DFT results

optB88-vdW//rev-vdW-DF2 gives chlorine loss from adsorbed SiCl$_2$I (SiCl$_2$I* → SiClI* + Cl*) on the Ni/Si-terminated NiSi(010) slab with bulk axes b < a < c (remark: the same calculation in rev-vdW-DF2 missed its lab check) an energy barrier for the surface reaction from the adsorbed initial state of 0.22 eV. HSE06-D3(BJ)//r2SCAN+rVV10 predicts that the reaction H* → H(g) (desorption of a radical) at a surface N atom on hydrogen-covered AlN(000$\bar{1}$) (θ(H) = 3/4, in-plane cell area 1.00 nm²) (remark: not checked against measurements) has a desorption energy (E$_{des}$) of 4.85 eV. r2SCAN on HSE06 geometries gives F on O's site next to a vacancy of Ga in β-Ga2O3 (space group C2/m) (charge -1, spin 1/2, on the Ga site with 4 O at a mean 1.84 Å and the O site with 3 Ga at a mean 1.91 Å, about Cs symmetry, nucleus: F with 2 Ga at 1.95 to 1.96 Å, part of the defect, 7.44 Å from the atom with the most spin) an integrated spin magnetization in the atom's Voronoi volume of 0.000 electrons. DFT-r2SCAN gives the Ga-Se pair (Ga$_\text{Si}$–Se$_\text{Si}$) in diamond cubic Si (net magnetization 0 μB (q = +1), 1 μB (q = 0)) (remark: depends on the cell's size; such barriers missed their lab check, and real ones can be far lower) a Marcus-theory energy barrier to electron capture, initial charge +1 of 0.11 eV and a classical activation energy for hole capture at charge 0, from the CC diagram of 2.00 eV. r2SCAN on HSE06 geometries predicts that B at the Si position adjacent to vanadium at the Si position in 4H-SiC (4H polytype, charge -1, spin 1/2, on the hexagonal site of Si and the quasi-cubic site of Si, about C1 symmetry, nucleus: B with 4 C at 1.73 to 1.79 Å, part of the defect, 3.0 Å from the atom with the most spin) (remark: in a test radical the isotropic part was over 25% off the all-electron value) has an isotropic hyperfine parameter a for ¹¹B of 24.4 MHz and an A$_{dip}$(¹¹B) (A∥ = A$_{iso}$ + 2A_dip) of 1.74 MHz. transition-state theory with Eckart tunneling on ωB97M-V//ωB97X-D3(BJ) predicts that the gas-phase oxidative addition Rh(Me-amd)(CO)2 + GeH4 → RhH(Me-amd)(GeH3)(CO)2 (Me-amd: N,N'-dimethylacetamidinate) (remark: this method missed its lab check on rates; may be far slower at low pressure) has a log10 of the high-pressure-limit rate constant (cm³ molecule⁻¹ s⁻¹) at 100 °C of -19.6, a log10 of the high-pressure-limit rate constant (cm³ molecule⁻¹ s⁻¹) at 200 °C of -18.3, a log10 of the high-pressure-limit rate constant (cm³ molecule⁻¹ s⁻¹) at 300 °C of -17.5 and a log10 of the high-pressure-limit rate constant (cm³ molecule⁻¹ s⁻¹) at 400 °C of -16.9. RPBE//rev-vdW-DF2 gives the dissociation of adsorbed CH$_3$OH into adsorbed CH$_2$OH and H on the Rh(111) surface precovered with 1.9 MeCp ligands per nm² (in-plane cell area 1.57 nm²) (remark: any barrier to entering the layer is left out) an apparent activation energy relative to the gas-phase reactant of 0.98 eV. transition-state theory with Eckart tunneling on PBE0-D3(BJ)//ωB97X-D3(BJ) predicts that the gas-phase insertion Pt(MeCp)(CH3)3 + SiF2 → Pt(SiF2CH3)(MeCp)(CH3)2 (remark: the same calculation in ωB97M-V missed its lab check on rates; a far lower saddle may exist; may be far slower at low pressure) has a log10 of the high-pressure-limit rate constant (cm³ molecule⁻¹ s⁻¹) at 100 °C of -28.7, a log10 of the high-pressure-limit rate constant (cm³ molecule⁻¹ s⁻¹) at 200 °C of -25.9, a log10 of the high-pressure-limit rate constant (cm³ molecule⁻¹ s⁻¹) at 300 °C of -24.0 and a log10 of the high-pressure-limit rate constant (cm³ molecule⁻¹ s⁻¹) at 400 °C of -22.6. ωB97M-V//ωB97X-D3(BJ) predicts that the complex of V(C$_2$H$_5$)Cl$_3$ with Zn(C$_2$H$_5$)Cl formed when VCl$_4$ and Zn(C$_2$H$_5$)$_2$ exchange ligands in the gas phase (S = 1/2) (remark: not checked against measurements) has a relative enthalpy at 298 K (vs. separated reactants) of -111.4 kJ mol⁻¹. HSE06-D3(BJ)//r2SCAN+rVV10 with a ωB97M-V cluster correction predicts that the reaction O-WF5* + HCOOH → O-WF4(O2CH)* + HF (co-reactant's ligand exchange; following O-H* + WF6 → O-WF5* + HF; the grafted W is bonded to one O of the surface) on (101) surface of α-cristobalite SiO$_2$ with 4.9 Q³ silanols per nm² (in-plane supercell area of 1.63 nm²) (remark: not checked against measurements) has a ΔE$_{ads}$ of the pre-reaction complex (negative when bound) of -0.82 eV, a ΔE$_{rxn}$ (separated reactants → separated products) of 0.38 eV, a ΔE (separated reactants → adsorbed products, before desorption) of -0.14 eV and an E$_{des}$ of the gas-phase product of 0.52 eV. DFT-r2SCAN predicts that a Zn atom (bonded to 4 O; 3.74 Å from the defect) at an O vacancy (charge +2; the missing O was bonded to 2 Ga and 1 Zn; nearest metals Ga at 2.7 Å, Ga at 3.2 Å, Ga at 3.3 Å, Zn at 3.4 Å and Ga at 3.5 Å) in amorphous Ga-Zn oxide (Ga:Zn = 1:1) (remark: such values missed their lab check; a learned potential made the glass; includes a lasting rearrangement of the glass) has a ⁶⁷Zn C_Q of 26.4 MHz and a η (EFG) of 0.47. r2SCAN+rVV10 predicts that the reaction Si-N + CH3OH → Si-OCH3 + H-N of one molecule with one Si-N bond in amorphous SiOCN with 11% H (modelled as Si40O40N18C10H14) (at one 1.72 Å bond picked as typical, with the attacked Si bonded to 2 O and 2 N, and the leaving N to 3 Si at angles of 122° and 127° to the bond) (remark: the glass is a bond-switching model; other bonds change too; the attacked bond doesn't fully break) has a ZPE of the transition state minus that of the free gas and the empty glass of -0.01 eV and a zero-point contribution to the energy of reaction (referenced to the isolated molecule and pristine glass) of 0.13 eV. r2SCAN+rVV10 predicts that a surface O atom (bonded to H and Hf, and to Ti of the adsorbate; 0.3 Å below the adsorbate-free surface's top heavy atom) beside intact adsorbed Ti(OMe)4 on HfO$_2$ (amorphous, 6.7 surface OH per nm²) (adsorbate coverage of 0.84 per nm²) (remark: one small patch, and a learned potential made the glass; a bond of the surface opens) has an O–H bond length of 0.97 Å, an O–Hf bond length of 2.18 Å and an O(surface)-Ti(adsorbate) bond distance of 2.02 Å. DFT-r2SCAN predicts that Li on Ga's site at the threading edge (a-type) dislocation in GaN (space group P63mc) (Burgers vector 1/3⟨11-20⟩, line along [0001], glide plane (1-100), core structure: 8 ring, one defect per 10.4 Å of line) (remark: not checked against measurements) has an ε(0/-1) − E$_{VBM}$,bulk at the core of 0.82 eV, an ε(-1/-2) − E$_{VBM}$,bulk at the core of 1.13 eV, a (0/-1) transition level above the bulk valence band maximum for the defect in bulk material of 0.25 eV and a (-1/-2) transition level above the bulk valence band maximum for the defect in bulk material of 0.73 eV. DFT-r2SCAN predicts that the F-O pair (F off-centre on a vacant Ru site and interstitial O) in Ru (space group P63/mmc) (96-site supercell, 3.36 Å apart, sharing no host neighbours, F beside 3 Ru, O beside 4 Ru) has a V$_{rel}$(pair) − ΣV_rel(isolated defects) of 0.2 Å^3, a largest displacement among the host lattice atoms of 0.32 Å, a Bader charge on F of -0.69 e, a shortest F-Ru interatomic distance of 2.18 Å, a F off-site displacement of 0.68 Å and a Bader charge on O of -0.97 e. RPBE on r2SCAN+rVV10 geometries gives a short-circuited Pt(111)/wurtzite Al$_{0.67}$Sc$_{0.33}$N(0001)/Pt(111) capacitor (8 cation planes thick, ordered alloy with zigzag chains of the rarer cation, fcc Pt strained to fit the film, single domain, with 1/3 F added for each outermost cation at its top interface, polarized away from the top interface) (remark: the same calculation in HSE06 missed its lab check; an interface reacted) an n-type SBH (polarization away from the interface) of 1.85 eV, an n-type Schottky barrier with polarisation pointing towards the interface of 1.97 eV, a φ$_{Bp}$ at the interface where P points from the electrode into the film of 1.16 eV and a p-type Schottky barrier with polarisation pointing towards the interface of 1.04 eV. r2SCAN+rVV10 predicts that oxygen vacancy near the a-ZrO$_2$/a-Al$_2$O$_3$ interface (0.6 Å into the amorphous ZrO2 from interface 1, total charge 0, reaction: the O vacancy + H2 → 2 H on its cations) (remark: one path at one site in one model; the H2 is bound to the site; an end point may not be fully relaxed; the start is hardly a minimum; the climb out of an intermediate well exceeds this barrier; more than one step, with one saddle converged; not checked against measurements) has an E$_a$ (forward) of 0.01 eV. r2SCAN-D4//ωB97X-D3(BJ) gives the gas-phase conversion of InF$_3$ to In(SiCl$_3$)F$_2$ via silylation by SiHCl$_3$ with release of HF (remark: not checked against measurements) an activation enthalpy at 298 K relative to the separated reactants on the singlet surface of 68.5 kJ mol⁻¹. HSE06 on r2SCAN geometries gives an O atom (neighbours Ga at 1.82 Å (which has 3 O), Zn at 1.96 Å (4 O), In at 2.02 Å (4 O); 2.8 Å from the defect) at an O vacancy with one H 2.2 Å away (charge 0; as H on metal; the missing O was bonded to 2 Ga and 1 Zn; the metals nearest to the vacant site are Ga at 1.9 Å, Zn at 2.5 Å, Ga at 2.7 Å, Zn at 3.1 Å and Zn at 3.2 Å) in amorphous In-Ga-Zn-O (In:Ga:Zn = 1:1:2) (remark: a learned potential made the glass; this form is never the stable one in HSE06) an atomic s spin population ρ$_s$ in the PAW sphere of 0.005 electrons and an on-site p spin magnetisation within the PAW radius of 0.047 electrons. DFT-r2SCAN predicts that polar orthorhombic (Pca21) ZrO$_2$ with La on 6.25% of the cation sites and compensating vacancies on 1.56% of the O sites ((111) film, 0% biaxial strain, Zr$_{30}$La$_2$O$_{63}$ SQS cell, homogeneous polarization switching via Pbcm with O crossing the cation planes) (remark: the same calculation in r2SCAN+rVV10 missed its lab check; real films switch at far lower fields) has an intrinsic switching field from the maximum slope of the energy path, forward of 15.2 MV/cm and an intrinsic coercive field from max. dE/dP along the path, backward switching of 14.5 MV/cm. TASK predicts that Cl added to a regular As-As bond near the interface of Al$_2$O$_3$ on the As-terminated (001) face of In$_{0.5}$Ga$_{0.5}$As (depth 1.2 Å in the In$_{0.5}$Ga$_{0.5}$As, upper As-terminated (001) face against Al$_2$O$_3$, interface 1) (remark: one site in one model; shallow levels aren't counted; the passivant doesn't stay bonded at the defect; includes a wider rearrangement of the stack) has a charge state with minimum formation energy at the In$_{0.5}$Ga$_{0.5}$As VBM of 0.00 e and a most stable defect charge when the Fermi energy is at the bottom of the In$_{0.5}$Ga$_{0.5}$As conduction band of -1 e. transition-state theory on PBEsol with r2SCAN+rVV10's prefactor predicts that a single adatom of Mn at a step of type A (square microfacet) on Ag(111) (remark: the same calculation in r2SCAN+rVV10 missed its lab check on barriers; the adatom is metastable, as it's lower once it enters or rearranges the surface) has a ledge-diffusion hop rate per path along the step bottom at 25 °C of 2.4e+06 s⁻¹, a ledge-diffusion hop rate per path along the step bottom at 100 °C of 4.2e+07 s⁻¹, a ledge-diffusion hop rate per path along the step bottom at 250 °C of 1.1e+09 s⁻¹ and a ledge-diffusion hop rate per path along the step bottom at 400 °C of 6.6e+09 s⁻¹. LC-ωPBE gives Si_2O≡Si dangling bond near the Si(001)/HfSiO$_4$ interface (0.6 Å into the Si from interface 2, the lower (001) face of Si against HfSiO4, total charge 0, reaction: Si• + H2S → Si-SH + H) (remark: one path at one site in one model; the bonds that change differ from those named; the released atom ends up bonded, not free; not checked against measurements) an activation energy of the reverse reaction of 1.21 eV. optB88-vdW//rev-vdW-DF2 predicts that the reaction Ir(CH2CHCH2)(CO)3(g) + HCHO(g) → Ir(s) + CH2CCH2(g) + 4 CO(g) + 3/2 H2(g) (remark: this method missed its lab check, putting depositions too far uphill) has a ZPE-uncorrected reaction energy (electronic energies only) of 3.52 eV, a Gibbs free energy change at 200 °C for gaseous reactants and products each at 1 bar of 0.06 eV, a Gibbs free energy change at 300 °C for gaseous reactants and products each at 1 bar of -0.56 eV and a Gibbs free energy change at 400 °C for gaseous reactants and products each at 1 bar of -1.17 eV. r2SCAN+rVV10 gives the removal of one surface atom as GeF2(g) on Ge(100)-(2×1), with one OH and one H on each dimer, and every OH on the same side of the row, after replacing 1.6 OH per nm² by F (1.28 nm² cell) (remark: not checked against measurements; an upper bound) a ΔE$_{rem}$ (minimum over sites found, any ligands supplied by the surface) of 3.53 eV. DFT-r2SCAN gives an In atom (bonded to 4 O; 2.73 Å from the defect) at interstitial H (charge +1; as a hydroxyl; nearest metals Ga at 2.4 Å, In at 2.6 Å, In at 2.7 Å, In at 2.9 Å and In at 3.1 Å) in non-crystalline In-Ga oxide of metal composition In:Ga = 3:1 (remark: not checked against measurements; a learned potential made the glass; without the cell's charged background, about 0.2 eV higher per unit of positive charge; with the core hole its sign may differ) an initial-state In 1s core-level binding energy shift relative to the In average in the defect-free film of 0.37 eV and an initial-state In 1s core-level shift (CLS) from the same atom's binding energy in the pristine structure of 0.16 eV. ωB97M-V//r2SCAN+rVV10 gives the ligand transfer F* + Sn(acac)2 → acac* + SnF(acac), which hands acac to a top Y atom (originally bonded to 8 F) on YF$_3$(010) slab (surface area of 1.66 nm² per cell) (remark: r2SCAN+rVV10 missed its lab check on barriers; a lower path may exist) an activation energy barrier, intermediate as reference of 0.50 eV, a transition-state energy relative to the separated reactants of -1.03 eV and a reverse barrier from the adsorbed products of 0.46 eV. RPBE + harmonic transition-state theory on rescaled r2SCAN geometries and vibrations gives C interstitial migration in cubic TiN (space group Fm$\bar{3}$m, #225) (resting configuration: C substitutes for N and expels it, in 1 bar CH$_4$ + 1 bar H$_2$, ideal dilute solution without compound formation) (remark: not checked against measurements; a lower path may have been missed) a common logarithm of the permeability coefficient in atoms per metre per second at 100 °C of -81.2, a common logarithm of the permeability coefficient in atoms per metre per second at 400 °C of -32.6 and a common logarithm of the permeability coefficient in atoms per metre per second at 800 °C of -9.8. HSE06-D3(BJ)//r2SCAN+rVV10 predicts that the reaction Cu* + 2 Cl* + PF3(g) → Cu vacancy + CuCl2(PF3)(g) at a top Cu atom (originally bonded to 4 Cl) on CuCl$_2$(001) slab (surface area of 1.67 nm² per cell) (remark: not checked against measurements; a lower magnetic state may exist; its electronic state is in doubt) has an overall reaction energy, normalized per atom removed of 3.00 eV. HSE06 on r2SCAN geometries predicts that an O atom (bonded to 3 Ga; 3.20 Å from the defect) at interstitial H (charge +1; as a hydroxyl; nearest metals Ga at 2.4 Å, Ga at 2.5 Å, Ga at 2.9 Å, Ga at 3.0 Å and Ga at 3.0 Å) in non-crystalline Ga-Zn oxide of metal composition Ga:Zn = 5:1 (remark: such values missed their lab check; a learned potential made the glass) has a ¹⁷O quadrupolar coupling constant C_Q of 6.22 MHz. DFT-PBEsol gives the band of the rock of CH3 bonded to N (the 3rd highest in wavenumber of 4 such; one mode per cell) at the reacting site after the step SiMe3(NMe2) → SiMe3* + NMe2* on clean (100) surface of copper (in-plane cell area of 1.0 nm²) (remark: such values missed their lab check in r2SCAN+rVV10; the product may have lower forms) a harm. freq. of 1049 cm⁻¹. LDA on r2SCAN+rVV10 geometries gives an unsupported 5-cation-layer ZrO$_2$ (211) slab cleaved from the antipolar Pbca phase (orientation given for a 10.1 × 5.3 × 5.1 Å bulk cell, each surface with 4 NH in place of 4 O per 91 Å²) (remark: not checked against measurements; sensitive to the arrangement of H) an absolute vacuum-level difference between the two surfaces of 0.00 eV.